DFT results

compound & case & functional & remark & Ru 3d5/2 core-electron binding energy (CEBE) from E_F on a scale anchored to one measured line [eV] & Ru 3d5/2 CLS relative to the substrate component [eV] & Ru 3d5/2 CLS in the initial-state approximation, relative to the substrate peak [eV] & Ru 3d5/2 core-level shift from the substrate line (final-state part only) [eV] \\
\hline
Ru(0001), with a quarter layer of O in hcp hollows (2×2) & surface Ru atom (bonded to O and 9 Ru, and to Br of the adsorbate; 1.1 Å below the adsorbate-free surface's top heavy atom; one of 5 alike) beside reacted Br2 (split into 2 × Br (on Ru)), coverage 0.99 per nm² & r2SCAN ΔSCF on r2SCAN+rVV10 geometries & other products may be lower & 280.21 & 0.21 & 0.26 & -0.05 \\